Computed values

outward diffusion of H at the Ru(10-11) surface, 1.5 H atoms/nm², from its most stable site 2.15 to 4.3 Å deep to that up to 2.15 Å deep, no tunneling by rev-vdW-DF2 + harmonic transition-state theory (remark: this method missed its lab check) => log₁₀ rate constant (s⁻¹) at 200 °C 7.1, log₁₀ rate constant (s⁻¹) at 300 °C 8.2, log₁₀ rate constant (s⁻¹) at 400 °C 8.9
amorphous HfO2 surface at a coverage of 6.7 F atoms per nm², Cl atom (bonded to Al) of intact adsorbed AlCl3, surface concentration Γ = 0.84 nm⁻² by r²SCAN on r²SCAN+rVV10 geometries (remark: one small patch, and a learned potential made the glass; the surface is metastable, as it has a lower form) => ground-state Bader charge of Cl -0.78 e, atoms-in-molecules (AIM) charge on Cl with the core vacancy present and its charge counted 0.06 e, Bader electrons gained by the adsorbate upon core-hole creation (overestimates the charge transfer) 0.09
OH adsorbate on Si(111) with a complete Si–F termination layer, undissociated, 0.87 molecules/nm² by r²SCAN+rVV10 (remark: an idealized termination; a bond of the surface opens) => substrate deformation energy E_def,sub 2.05 eV, ΔE_def of the adsorbate 0.01 eV, interaction energy (E_int) of the distorted fragments, adsorbate and surface -4.64 eV, ΔEc,nl on adsorption (nonlocal dispersion term) -0.11 eV, adsorption ΔZPE 0.13 eV, highest-frequency harmonic mode of the adsorbate 3771 cm⁻¹
borosilicate glass with a 4:15 molar ratio of boron to silicon (model composition Si30B8O72), reaction B-O + HCl → B-Cl + H-O of one molecule with one B-O bond, B–O scission at a site chosen as representative, 1.36 Å bond, target B bound to 3 O, leaving-group O shared by 1 B and 1 Si with a bridging angle of 149° by r²SCAN+rVV10 (remark: the glass is a bond-switching model) => calculated Eg(Γ) before the molecule arrives 6.21 eV, calculated cell bandgap at the Γ point with the molecule adjacent, prior to reaction 6.05 eV
SiH2I2 adsorbed on Si-terminated TaSi2(10-12) precovered with 7.9 Br per nm², 1.53 nm² cell by rev-vdW-DF2 (remark: the surface itself rearranges; an adsorbed state may be short-lived; it may split as it lands; the layer has a lower arrangement that the search missed; may include a further rebuilding of the surface) => r_max(I–Si), adsorbate-internal bonds 2.46 Å, d(Si–H) in the adsorbate 1.49 Å
gaseous SnF4(AsH3), name: (arsine)tetrafluorotin by CCSD(T)//ωB97X-D3(BJ) (remark: not checked against measurements) => vertical ionization potential 11.84 eV, IE_ad (cation made up of loosely associated fragments) 9.70 eV, electron affinity at the fixed neutral geometry 0.77 eV, adiabatic electron affinity EA_ad (anion fragments into a weakly bound complex) 2.12 eV, VDE of the anion (dissociated into weakly bound fragments) 4.10 eV
adsorbate-free Pd(111), C atom (bonded to 3 H and C) of intact adsorbed EtSH, surface concentration Γ = 0.95 nm⁻² by r²SCAN ΔSCF on r²SCAN+rVV10 geometries (remark: its lab check passed, but had no case like this) => BE(C 1s) relative to the Fermi edge with single-line experimental calibration 284.74 eV
β-ZrF4(100) carrying one extra ZrF4 formula unit, ligand transfer F* + CCl4 → Cl* + CFCl3, which hands Cl to the added Zr atom (originally bonded to 6 F), 1.54 nm² surface cell by r²SCAN+rVV10 (remark: not checked against measurements) => energy of adsorption before the reaction step (negative if bound) -0.44 eV, ΔEr from isolated reactants to desorbed products 0.19 eV, energy of reaction from the isolated reactants to the adsorbed products, without desorption -0.27 eV, ΔE_des of the gaseous product 0.46 eV, ΔE (separated reactants → separated products, most stable surface structure found) 0.01 eV
melt-quenched amorphous InGaZnO4 (quench rate 3 K/ps), O atom (of those within 4 Å) whose 1s level changes most at an O vacancy (charge 0) by DFT (r2SCAN) (remark: such values missed their lab check; a learned potential made the glass; some sites may ionize in a larger cell; some sites include a lasting rearrangement of the glass) => average magnitude of C_Q = e²qQ/h for ¹⁷O across 31 sites 3.93 MHz, unsigned ¹⁷O QCC (C_Q), min. over 31 sites 1.46 MHz, maximum absolute nuclear quadrupole coupling constant C_Q of oxygen-17 among 31 sites 5.67 MHz, SD (1σ) of abs(C_Q) for ¹⁷O over 31 sites 1.18 MHz, mean magnitude of the ¹⁷O quadrupolar coupling constant C_Q over the 5 sites coordinated by 1 In and 2 Ga 5.13 MHz
cubic InAs (indium monoarsenide) (space group F-43m), under [211] uniaxial tensile stress by DFT (r2SCAN) => smallest indium–arsenic separation at maximum stress between atoms that were neighbours at zero strain 2.64 Å, length of the longest original In–As bond at the stress maximum 3.02 Å
AlN(0001), with three F for every four top Al atoms, C atom (bonded to 3 H and C; C-C 1.48 Å) of intact adsorbed acetylacetone (enol), coverage 1.00 per nm² by PBEsol ΔSCF on r²SCAN+rVV10 geometries (remark: not checked against measurements; the slab has an unscreened polarization field; a bond of the surface opens) => carbon 1s core-electron binding energy shift (ΔCEBE) relative to the C site bonded to 3 H and one C in gaseous H(acac), 1.49 Å from its non-hydrogen neighbor 0.05 eV
cyclic CH(O)CHCHCHCHCH adsorbed on the W(110) surface by rev-vdW-DF2 (remark: this method missed its lab check) => formation energy referenced to gas-phase H2O, CH4 and H2 3.80 eV
S at the Σ9 (114)[1-10] symmetric tilt grain boundary in fcc Ir, interstitial, 3.19 solute atoms per nm² by PBEsol with spin–orbit coupling + Landauer transport (remark: the same calculation in r2SCAN missed its lab check on pure metals' clean boundaries; a lower structure may exist; the solute changed the boundary's structure; may not be converged) => increase in resistance-area product over the clean boundary 0.131 fΩ m², ASR (area-specific resistance) 0.716 fΩ m², mean electron reflectance 58.2 %, Landauer conductance per unit area 0.8138 ×10¹⁵ S/m²
V_Si near the interface of HfO2-capped SiO2 on Si(001), interface 1, SiO2 against the upper (001) face of Si, 7.2 Å into the Si, site bonded to 4 Si, Fermi level set to the Si valence-band maximum, relative to Si by DFT (r2SCAN) (remark: one site in one model; a nearby site is lower; a lower state of another sort isn't counted; not checked against measurements) => E^f (q = +2) 4.17 eV, E^f (q = +1) 3.87 eV, E^f (q = 0) 3.96 eV
the gas-phase ligand exchange SiH3N(CH3)2 + SiCl(CH3)3 → SiH2ClN(CH3)2 + SiH(CH3)3 by ωB97X-D3(BJ) => d(Si-H) for the reacting bond of reactant 1 1.49 Å, first-reactant Mayer bond order for the Si–H bond that undergoes reaction 0.95, Hirshfeld charge of Si in the first reactant 0.34 e, d(Si–Cl) of the reacting bond in the second reactant 2.08 Å, Mayer bond order (MBO) of the reactive Si–Cl bond in the second reactant 1.09, net atomic charge of Si in the second reactant from Hirshfeld analysis 0.39 e
second transition state (TS2) in the mechanism by which H2SO4 cleaves the Ga–O bond of Ga(OH)2(H2O)-OGa(OH)2(H2O) (a cluster representing Ga2O3) in water, 3 further explicit waters, etchant at 1 mol/L, its parts already together, a path on which the metal first binds the new group; at this point: Ga-O breaks and H transfer by ωB97M-V/SMD//B3LYP-D4 => WBI(Ga–O_leaving) 0.06, IAO net charge q(Ga) of the central atom 1.33 e, leaving O atom charge (IAO) -0.91 e
H at an interstitial site near the interface between (001)-oriented bixbyite In2O3 and an amorphous Al2O3 overlayer, 7.3 Å into the bixbyite In2O3 from interface 1, bonded to 1 O at charge +1, bonded to 2 In at charge -1, Fermi level at the VBM of bixbyite In2O3, against H2 molecules by DFT (r2SCAN) (remark: one site in one model; its depth differs with its charge; not checked against measurements) => E^f (q = +1) -1.96 eV
reaction Ti(cyclo[CCHCHCHCHCH])(C6H6)* → Ti(C6H6)* + cyclo[CCHCHCHCHCH]* on Si-terminated TiSi(210) (axes b < c < a) by harmonic transition-state theory on rev-vdW-DF2 (remark: this method missed its lab check on barriers; the saddle has no imaginary mode on a rigid slab) => log10(k_rev/s⁻¹) at 300 °C, per site at unit coverages 8.5
thermal Pt ALD on a Pt(111) surface with CpPtMe3 as precursor and O3 as co-reactant, doses: 10 Pa for 2 s then 100 Pa for 10 s, with 5 s purges by a mean-field microkinetic model on RPBE//rev-vdW-DF2 (worse than guessing on published processes) (remark: this model missed its lab check; the precursor already loosens a ligand as it lands; the model has no sink for the precursor's carbon, so any that stays limits growth; saturation is unsure, as dense layers rebuild the surface; etching; that may be false, as this functional puts deposition too far uphill; the outcome rests on a by-product's vapour pressure, which is very unsure; etching may be this functional's error) => net number of Pt atoms deposited per unit area per cycle at 100 °C -1.2 atoms/nm², net number of Pt atoms deposited per unit area per cycle at 200 °C -21000 atoms/nm², net number of Pt atoms deposited per unit area per cycle at 300 °C -4.6e+06 atoms/nm²
elementary step CpAl(N(CH3)2)2* → CpAl(N(CH3)2)* + N(CH3)2* over RhAl(110) with mixed Al/Rh termination by harmonic transition-state theory on r²SCAN+rVV10//rev-vdW-DF2 (remark: the same calculation in rev-vdW-DF2 missed its lab check on barriers; an adsorbate's ring lies on the surface, and has nearly left its metal) => log10 k_fwd (s⁻¹) at 200 °C 3.2, log10 k_fwd (s⁻¹) at 300 °C 5.3, log10 k_fwd (s⁻¹) at 400 °C 6.7
cubic C (carbon) (space group Fd-3m), substitutional Be, charge -1, spin 1/2, about C3v symmetry, nucleus: Be with 4 C at 1.63 to 1.79 Å, part of the defect, 1.79 Å from the atom with the most spin by PBEsol on HSE06 geometries => isotropic part of the beryllium-9 hyperfine coupling tensor -3.09 MHz, axial component b of the beryllium-9 hyperfine tensor (A∥ = A_iso + 2b) -3.13 MHz, ⁹Be nuclear quadrupolar coupling constant CQ 1.77 MHz, spin density integrated over the atom's Voronoi cell 0.106 electrons
isolated Zn atom on defective free-standing ML 1H-MoTe2 (one V_Te, upper Te sublayer), adatom binding site reached from the lower side by r²SCAN+rVV10 (remark: this method missed its lab check) => height above the mid-plane of the sheet -4.60 Å
Si dangling bond (backed by two Si and one Ge) with added OH near the interface of SiO2 on Si0.5Ge0.5(001) strained to Si, at a depth of 0.8 Å in the Si0.5Ge0.5 from interface 2 by hybrid DFT (HSE06) (remark: one site in one model; the site was built around H, so may be tight; a lower structure may be missing; its depth differs with its charge; not checked against measurements) => E_pass with O2 and H2 molecules, EF at midgap of Si0.5Ge0.5, negative means exothermic -4.05 eV, defect passivation reaction energy from H2O evolving 1/2 H2, exothermic negative, EF at midgap of Si0.5Ge0.5 -1.43 eV
amorphous Ga-Zn oxide (Ga:Zn = 1:2), O atom (bonded to 1 Ga and 2 Zn; 2.97 Å from the defect) at an O vacancy holding one H (charge +1; as H on metal; the missing O was bonded to 1 Ga and 2 Zn; nearest metals Ga at 1.7 Å, Zn at 1.9 Å, Zn at 3.3 Å, Zn at 3.3 Å and Ga at 3.3 Å) by HSE06 on r²SCAN geometries (remark: such values missed their lab check; a learned potential made the glass) => NQCC C_Q for ¹⁷O -5.40 MHz
rutile GeO2 (P42/mnm) with Mo on 2.08% of the Ge sites (7.5×10²⁰ cm⁻³), periodic array of neutral dopants, at the undoped r2SCAN lattice, no spin-orbit coupling by LAK on r²SCAN geometries (remark: not checked against measurements) => rms electron–impurity matrix element times supercell volume at momentum transfer 0.62 Å⁻¹, 1.07 eV from the band edge 35 eV Å³
product complex of the gas-phase ligand exchange Cu(dmap)2 + AlH(CH3)2 → CuH(dmap) + Al(dmap)(CH3)2, doublet; dmap: 1-dimethylamino-2-propoxide by r²SCAN-D4//ωB97X-D3(BJ) (remark: not checked against measurements) => H − H(separated reactants) at 298 K -249.5 kJ/mol
WSe2 (tungsten(IV) selenide), W PKA, 2H, bonded to 6 Se, 150-atom periodic cell, 0 K, lattice optimised with r2SCAN+rVV10, PKA direction about 3° off the backward extension of a bond, 42° from the closest bond, 47° off the c axis, path 1.4 Å from the Se atom lying 3.9 Å ahead, ER = 24.8 eV (single run) by r²SCAN molecular dynamics => number of selenium vacancies remaining 0.00, number of tungsten vacancies remaining 1, number of surviving interstitials, off-site atoms and antisites 1, like-atom replacement count 0.00, final PKA displacement 3.4 Å
N vacancy with added 2 F near the interface of pseudomorphic Al0.25Ga0.75N on GaN(0001), 1.0 Å into the Al0.25Ga0.75N from interface 1, the Ga face, (0001), of GaN against Al0.25Ga0.75N by DFT (r2SCAN) (remark: one site in one model; not checked against measurements) => passivation energy gain relative to 2 free F atoms (positive = bound), for charge +1 both with and without the added atoms 8.56 eV, energy to remove 2 F atoms to the free-atom limit, Fermi level at the top of the GaN valence band 8.56 eV, binding energy w.r.t. 2 gas-phase F atoms (positive when bound), mid-gap Fermi level of GaN 8.56 eV, energy released on binding 2 free F atoms, EF = E_CBM of GaN 8.56 eV
cubic Rh (elemental rhodium) (space group Fm-3m), compressed along the [110] axis, cell otherwise free to relax by DFT (r2SCAN) (remark: past the first instability in r2SCAN) => deformation energy (12% compressive strain) 404.9 meV/atom, deformation energy (14% compressive strain) 580.3 meV/atom, deformation energy (16% compressive strain) 788.3 meV/atom, deformation energy (17.3% compressive strain) 945.0 meV/atom, deformation energy (18% compressive strain) 1027.8 meV/atom, deformation energy (18.5% compressive strain) 1088.4 meV/atom
(110) surface of NiF2, reaction Ni* + 2 F* + 2 PMe3(g) → Ni vacancy + NiF2(PMe3)2(g) at a top Ni atom (originally bonded to 5 F), 1.20 nm² surface cell by ωB97M-V//r²SCAN+rVV10 (remark: not checked against measurements) => energy of the overall reaction per atom removed 2.97 eV
diamond-cubic Ge (space group Fd-3m), Si on Ge's site next to Si on Ge's site, at the measured lattice, charge 0, atom: Si with 1 Si at 2.37 Å and 3 Ge at 2.41 Å, part of the defect by DFT (r2SCAN) => ground-state Bader charge of Si 0.28 e
atomic Cl adsorbed on 4H-SiC(0001), with one H on each top Si atom, coverage 1.02 per nm², reacted: HCl (with H from the surface, unbound) by r²SCAN+rVV10 => ΔEc,nl on adsorption (nonlocal dispersion term) -0.09 eV